Q: What does LAK on r²SCAN geometries give for an O atom (neighbours Zn at 1.85 Å (which has 3 O), In at 2.06 Å (4 O), In at 2.10 Å (6 O); 3.24 Å from the defect) at an O vacancy with one H 6.0 Å away (charge 0; as H on metal; the missing O was bonded to 1 In and 2 Ga; the metals nearest to the vacant site are In at 2.0 Å, Zn at 2.2 Å, Ga at 2.5 Å, Ga at 3.0 Å and In at 3.1 Å) in amorphous In-Ga-Zn-O (In:Ga:Zn = 2:3:1) (remark: not checked against measurements; a learned potential made the glass; this form is never the stable one in HSE06)?
A: The ¹⁷O Fermi contact term is -63.0 MHz, the ¹⁷O hyperfine principal value (smallest in magnitude) is -53.2 MHz, the ¹⁷O hyperfine principal value (intermediate in magnitude) is -53.4 MHz and the largest-magnitude principal component of the oxygen-17 hyperfine interaction is -82.3 MHz.

Q: What does LAK on r²SCAN geometries give for an O atom (neighbours Ga at 1.84 Å (which has 4 O), Ga at 1.84 Å (3 O), Ga at 2.06 Å (6 O); 3.72 Å from the defect) at an O vacancy holding one H (charge 0; as H on metal; the missing O was bonded to 1 In and 2 Ga; nearest metals Ga at 2.0 Å, Ga at 2.3 Å, In at 2.4 Å, In at 2.7 Å and In at 3.5 Å) in amorphous ternary oxide containing indium and gallium in a mole ratio of 1 to 1 (remark: not checked against measurements; a learned potential made the glass; this form is never the stable one in HSE06)?
A: The ¹⁷O Fermi contact term is -47.6 MHz, the ¹⁷O hyperfine principal value (smallest in magnitude) is -32.4 MHz, the ¹⁷O hyperfine principal value (intermediate in magnitude) is -32.6 MHz and the largest-magnitude principal component of the oxygen-17 hyperfine interaction is -77.8 MHz.

Task: estimate the LAK on r²SCAN geometries result for an O atom (neighbours Ga at 1.89 Å (which has 3 O), Zn at 1.99 Å (4 O), Zn at 2.04 Å (4 O), In at 2.25 Å (5 O); 2.82 Å from the defect) at an O vacancy holding one H (charge 0; as H on metal; the missing O was bonded to 1 In, 1 Ga and 2 Zn; nearest metals Ga at 2.0 Å, Zn at 2.2 Å, In at 2.3 Å, Zn at 2.4 Å and In at 3.5 Å) in non-crystalline InGaZnO4 (remark: not checked against measurements; a learned potential made the glass; it may ionize in a larger cell; this form is never the stable one in HSE06).
Answer: ¹⁷O Fermi contact term -137 MHz, ¹⁷O hyperfine principal value (smallest in magnitude) -126 MHz, ¹⁷O hyperfine principal value (intermediate in magnitude) -126 MHz and largest-magnitude principal component of the oxygen-17 hyperfine interaction -158 MHz

Q: What does HSE06 on r²SCAN geometries give for an O atom (neighbours Zn at 1.94 Å (which has 4 O), Zn at 2.00 Å (4 O), In at 2.11 Å (5 O), In at 2.44 Å (4 O); 3.03 Å from the defect) at an O vacancy with one H 3.0 Å away (charge 0; as H on metal; the missing O was bonded to 2 In and 2 Zn; the metals nearest to the vacant site are In at 1.8 Å, Zn at 2.1 Å, Zn at 2.1 Å, Zn at 2.5 Å and Zn at 3.4 Å) in amorphous In-Ga-Zn-O (In:Ga:Zn = 2:1:3) (remark: not checked against measurements; a learned potential made the glass; the structure isn't a minimum in HSE06; this form is never the stable one in HSE06)?
A: The ¹⁷O Fermi contact term is -41.1 MHz, the ¹⁷O hyperfine principal value (smallest in magnitude) is -30.0 MHz, the ¹⁷O hyperfine principal value (intermediate in magnitude) is -30.2 MHz and the largest-magnitude principal component of the oxygen-17 hyperfine interaction is -63.1 MHz.

Q: What does LAK on r²SCAN geometries give for an O atom (neighbours Ga at 1.88 Å (which has 4 O), Ga at 1.89 Å (4 O), Ga at 2.09 Å (4 O); 2.35 Å from the defect) at an O vacancy with one H 2.5 Å away (charge 0; as H on metal; the missing O was bonded to 3 Ga; the metals nearest to the vacant site are Ga at 1.8 Å, Ga at 1.8 Å, Ga at 2.5 Å, Ga at 3.1 Å and Ga at 3.4 Å) in non-crystalline Ga2O3 (remark: not checked against measurements; a learned potential made the glass; this form is never the stable one in HSE06)?
A: The ¹⁷O Fermi contact term is -85.0 MHz, the ¹⁷O hyperfine principal value (smallest in magnitude) is -76.0 MHz, the ¹⁷O hyperfine principal value (intermediate in magnitude) is -76.0 MHz and the largest-magnitude principal component of the oxygen-17 hyperfine interaction is -104 MHz.

Task: estimate the r2SCAN meta-GGA result for an O atom (neighbours Zn at 1.91 Å (which has 4 O), Zn at 2.06 Å (4 O), Zn at 2.07 Å (4 O), In at 2.14 Å (2 O); 3.1 Å from the defect) at an O vacancy holding one H (charge 0; as H on metal; the missing O was bonded to 2 In and 2 Zn; nearest metals In at 1.6 Å, In at 2.1 Å, Zn at 2.3 Å, Zn at 3.1 Å and Zn at 3.5 Å) in amorphous In-Ga-Zn-O (In:Ga:Zn = 5:1:6) (remark: not checked against measurements; a learned potential made the glass; it may ionize in a larger cell; this form is never the stable one in HSE06).
Answer: ¹⁷O Fermi contact term -48.6 MHz, ¹⁷O hyperfine principal value (smallest in magnitude) -38.0 MHz, ¹⁷O hyperfine principal value (intermediate in magnitude) -38.2 MHz and largest-magnitude principal component of the oxygen-17 hyperfine interaction -69.6 MHz

Q: What does HSE06 on r²SCAN geometries give for an O atom (neighbours Zn at 1.86 Å (which has 3 O), In at 2.06 Å (5 O), In at 2.22 Å (6 O); 3.01 Å from the defect) at an O vacancy with one H 2.7 Å away (charge 0; as H on metal; the missing O was bonded to 2 In and 1 Zn; the metals nearest to the vacant site are In at 1.7 Å, Zn at 2.1 Å, In at 2.2 Å, In at 3.1 Å and Zn at 3.7 Å) in amorphous ternary oxide containing indium and zinc in a mole ratio of 1 to 1 (remark: not checked against measurements; a learned potential made the glass; this form is never the stable one in HSE06)?
A: The ¹⁷O Fermi contact term is -12.0 MHz, the ¹⁷O hyperfine principal value (smallest in magnitude) is -6.6 MHz, the ¹⁷O hyperfine principal value (intermediate in magnitude) is -6.8 MHz and the largest-magnitude principal component of the oxygen-17 hyperfine interaction is -22.6 MHz.

Task: estimate the HSE06 on r²SCAN geometries result for an O atom (neighbours Ga at 1.91 Å (which has 4 O), In at 2.21 Å (5 O), In at 2.22 Å (6 O), In at 2.29 Å (6 O); 3.23 Å from the defect) at an O vacancy holding one H (charge 0; as H on metal; the missing O was bonded to 2 In and 1 Ga; nearest metals In at 1.7 Å, Ga at 2.0 Å, In at 2.2 Å, Zn at 3.8 Å and In at 3.9 Å) in amorphous In-Ga-Zn-O (In:Ga:Zn = 2:1:1) (remark: not checked against measurements; a learned potential made the glass; it may ionize in a larger cell; this form is never the stable one in HSE06).
Answer: ¹⁷O Fermi contact term -75.0 MHz, ¹⁷O hyperfine principal value (smallest in magnitude) -62.0 MHz, ¹⁷O hyperfine principal value (intermediate in magnitude) -62.0 MHz and largest-magnitude principal component of the oxygen-17 hyperfine interaction -101 MHz

Q: What does HSE06 on r²SCAN geometries give for an O atom (neighbours Ga at 1.81 Å (which has 4 O), Ga at 1.82 Å (3 O); 3.04 Å from the defect) at an O vacancy with one H 3.6 Å away (charge 0; as H on metal; the missing O was bonded to 1 Ga and 3 Zn; the metals nearest to the vacant site are Zn at 1.4 Å, Ga at 1.8 Å, Ga at 3.2 Å, Zn at 3.4 Å and Ga at 3.6 Å) in amorphous In-Ga-Zn-O (In:Ga:Zn = 1:3:2) (remark: not checked against measurements; a learned potential made the glass; this form is never the stable one in HSE06)?
A: The ¹⁷O Fermi contact term is -11.7 MHz, the ¹⁷O hyperfine principal value (smallest in magnitude) is -1.5 MHz, the ¹⁷O hyperfine principal value (intermediate in magnitude) is -2.0 MHz and the largest-magnitude principal component of the oxygen-17 hyperfine interaction is -31.8 MHz.

Task: estimate the HSE06 on r²SCAN geometries result for an O atom (neighbours Ga at 1.87 Å (which has 3 O), Zn at 1.88 Å (3 O), Zn at 2.10 Å (4 O), Zn at 2.23 Å (4 O); 4.03 Å from the defect) at an O vacancy holding one H (charge 0; as H on metal; the missing O was bonded to 2 Ga and 2 Zn; nearest metals Zn at 2.0 Å, Zn at 2.1 Å, Ga at 2.1 Å, Ga at 2.3 Å and Zn at 3.1 Å) in amorphous In-Ga-Zn-O (In:Ga:Zn = 1:3:6) (remark: not checked against measurements; a learned potential made the glass; this form is never the stable one in HSE06).
Answer: ¹⁷O Fermi contact term -36.6 MHz, ¹⁷O hyperfine principal value (smallest in magnitude) -24.1 MHz, ¹⁷O hyperfine principal value (intermediate in magnitude) -24.5 MHz and largest-magnitude principal component of the oxygen-17 hyperfine interaction -61.4 MHz

Task: estimate the r2SCAN meta-GGA result for an O atom (neighbours Ga at 1.94 Å (which has 5 O), Ga at 1.96 Å (4 O), In at 2.20 Å (4 O), In at 2.54 Å (6 O); 2.74 Å from the defect) at an O vacancy with one H 2.8 Å away (charge 0; as H on metal; the missing O was bonded to 1 In, 1 Ga and 2 Zn; the metals nearest to the vacant site are Ga at 2.0 Å, In at 2.0 Å, Zn at 2.2 Å, Zn at 2.5 Å and In at 3.6 Å) in amorphous In-Ga-Zn-O (In:Ga:Zn = 3:2:1) (remark: not checked against measurements; a learned potential made the glass; it may ionize in a larger cell; this form is never the stable one in HSE06).
Answer: ¹⁷O Fermi contact term -115 MHz, ¹⁷O hyperfine principal value (smallest in magnitude) -99.0 MHz, ¹⁷O hyperfine principal value (intermediate in magnitude) -99.0 MHz and largest-magnitude principal component of the oxygen-17 hyperfine interaction -148 MHz

Task: estimate the HSE06 on r²SCAN geometries result for an O atom (neighbours In at 2.04 Å (which has 4 O), In at 2.11 Å (4 O), In at 2.24 Å (6 O); 3.38 Å from the defect) at an O vacancy holding one H (charge 0; as H on metal; the missing O was bonded to 1 In and 2 Ga; nearest metals Ga at 1.8 Å, In at 2.2 Å, Ga at 2.3 Å, Ga at 3.3 Å and Ga at 3.7 Å) in amorphous ternary oxide containing indium and gallium in a mole ratio of 1 to 2 (remark: not checked against measurements; a learned potential made the glass; this form is never the stable one in HSE06).
Answer: ¹⁷O Fermi contact term -71.0 MHz, ¹⁷O hyperfine principal value (smallest in magnitude) -53.0 MHz, ¹⁷O hyperfine principal value (intermediate in magnitude) -53.0 MHz and largest-magnitude principal component of the oxygen-17 hyperfine interaction -108 MHz

Task: estimate the LAK on r²SCAN geometries result for an O atom (neighbours Ga at 1.81 Å (which has 3 O), Ga at 1.82 Å (4 O), Zn at 2.05 Å (5 O); 3.06 Å from the defect) at an O vacancy holding one H (charge 0; as H on metal; the missing O was bonded to 2 Ga and 1 Zn; nearest metals Ga at 1.6 Å, Ga at 1.9 Å, Zn at 2.3 Å, Ga at 3.0 Å and Ga at 3.3 Å) in amorphous ternary oxide containing gallium and zinc in a mole ratio of 5 to 1 (remark: not checked against measurements; a learned potential made the glass; this form is never the stable one in HSE06).
Answer: ¹⁷O Fermi contact term -28.3 MHz, ¹⁷O hyperfine principal value (smallest in magnitude) -16.8 MHz, ¹⁷O hyperfine principal value (intermediate in magnitude) -17.1 MHz and largest-magnitude principal component of the oxygen-17 hyperfine interaction -51.1 MHz

Task: estimate the HSE06 on r²SCAN geometries result for an O atom (neighbours Zn at 1.98 Å (which has 4 O), Zn at 2.01 Å (2 O), In at 2.19 Å (6 O), In at 2.26 Å (5 O); 2.77 Å from the defect) at an O vacancy with one H 2.1 Å away (charge 0; as H on metal; the missing O was bonded to 1 In, 1 Ga and 2 Zn; the metals nearest to the vacant site are Zn at 1.6 Å, Zn at 1.9 Å, In at 2.2 Å, Ga at 3.0 Å and Ga at 3.5 Å) in amorphous In-Ga-Zn oxide (In:Ga:Zn = 1:1:2) (remark: not checked against measurements; a learned potential made the glass; it may ionize in a larger cell; this form is never the stable one in HSE06).
Answer: ¹⁷O Fermi contact term -28.6 MHz, ¹⁷O hyperfine principal value (smallest in magnitude) -21.1 MHz, ¹⁷O hyperfine principal value (intermediate in magnitude) -21.4 MHz and largest-magnitude principal component of the oxygen-17 hyperfine interaction -43.4 MHz

Task: estimate the r2SCAN meta-GGA result for an O atom (neighbours Ga at 1.84 Å (which has 4 O), Ga at 1.88 Å (3 O), Ga at 2.12 Å (5 O); 2.75 Å from the defect) at an O vacancy with one H 2.2 Å away (charge 0; as H on metal; the missing O was bonded to 3 Ga; the metals nearest to the vacant site are Ga at 1.6 Å, Ga at 1.7 Å, Ga at 2.4 Å, Ga at 3.7 Å and Ga at 3.7 Å) in amorphous In-Ga-Zn oxide (In:Ga:Zn = 1:4:1) (remark: not checked against measurements; a learned potential made the glass; this form is never the stable one in HSE06).
Answer: ¹⁷O Fermi contact term -32.9 MHz, ¹⁷O hyperfine principal value (smallest in magnitude) -22.9 MHz, ¹⁷O hyperfine principal value (intermediate in magnitude) -23.1 MHz and largest-magnitude principal component of the oxygen-17 hyperfine interaction -52.6 MHz

Task: estimate the LAK on r²SCAN geometries result for an O atom (neighbours Zn at 1.88 Å (which has 2 O), Zn at 1.99 Å (4 O), Zn at 2.10 Å (5 O), Zn at 2.13 Å (4 O); 2.88 Å from the defect) at an O vacancy holding one H (charge 0; as H on metal; the missing O was bonded to 2 Ga and 1 Zn; nearest metals Zn at 1.6 Å, Ga at 1.9 Å, Ga at 2.1 Å, Zn at 3.1 Å and Zn at 3.5 Å) in amorphous Ga-Zn oxide (Ga:Zn = 1:2) (remark: not checked against measurements; a learned potential made the glass; this form is never the stable one in HSE06).
Answer: ¹⁷O Fermi contact term -27.3 MHz, ¹⁷O hyperfine principal value (smallest in magnitude) -16.7 MHz, ¹⁷O hyperfine principal value (intermediate in magnitude) -16.8 MHz and largest-magnitude principal component of the oxygen-17 hyperfine interaction -48.2 MHz

Q: What does LAK on r²SCAN geometries give for an O atom (neighbours Ga at 1.83 Å (which has 3 O), In at 2.11 Å (6 O), In at 2.14 Å (4 O); 2.7 Å from the defect) at an O vacancy with one H 3.5 Å away (charge 0; as H on metal; the missing O was bonded to 1 In, 1 Ga and 2 Zn; the metals nearest to the vacant site are In at 1.7 Å, In at 2.2 Å, In at 2.3 Å, Zn at 2.9 Å and Ga at 3.4 Å) in amorphous In-Ga-Zn oxide (In:Ga:Zn = 4:2:3) (remark: not checked against measurements; a learned potential made the glass; this form is never the stable one in HSE06)?
A: The ¹⁷O Fermi contact term is -35.6 MHz, the ¹⁷O hyperfine principal value (smallest in magnitude) is -28.1 MHz, the ¹⁷O hyperfine principal value (intermediate in magnitude) is -28.3 MHz and the largest-magnitude principal component of the oxygen-17 hyperfine interaction is -50.3 MHz.